According to r2SCAN ΔSCF on r2SCAN+rVV10 geometries, a W atom (bonded to 6 F, and to Al of the surface) of intact adsorbed WF6 on clean Al(111) (coverage 0.91 per nm²) (remark: its lab check passed, but had no case like this; partly dissociated, with a bond stretched by over 18%; its calibration, in a metal, may not carry over; at best metastable, as a reacted form is lower; about the mean of a spin-split line; less sure for a transition metal in a compound) has a W 4f7/2 core-level binding energy relative to E$_{F}$ (calibrated against one experimental peak) of 33.11 eV.
At the r2SCAN ΔSCF on r2SCAN+rVV10 geometries level, a surface W atom (bonded to 10 W, and to C of the adsorbate; level with the adsorbate-free surface's top heavy atom) beside intact adsorbed Ta(NMe2)5 on clean W(110) (coverage 0.88 per nm²) (remark: its lab check passed, but had no case like this; partly dissociated, with a bond stretched by over 18%; at best metastable, as a reacted form is lower) shows a W 4f7/2 core-level binding energy relative to E$_{F}$ (calibrated against one experimental peak) of 31.17 eV, a W 4f7/2 CLS relative to the substrate component of -0.22 eV, a W 4f7/2 core-level shift excluding final-state screening, relative to the same line of the substrate of -0.05 eV and a final-state relaxation term in BE(W 4f7/2) − BE(substrate W 4f7/2) of -0.17 eV.
According to r2SCAN ΔSCF, a W atom (bonded to 1 O at 2.06 Å and 10 W at 2.69 to 3.25 Å; bonded to the added O; 4.4 Å into the electrode from the electrode's other outer plane) at interstitial O (3.3 Å into the electrode from the electrode's outer plane) in a stack of metal-insulator-metal stack (amorphous Al$_{2}$O$_{3}$, W(110) electrodes, O excess of 6.2 atoms/nm²) (remark: atoms' shifts narrowly missed their lab check; one small model of the interface; the stack has a lower, rebuilt form) has a W 4f7/2 BE (vs. E$_{F}$, calibrated to one measured line) of 31.32 eV and a W 4f CLS vs. the average BE in the defect-free electrode interior of 0.20 eV.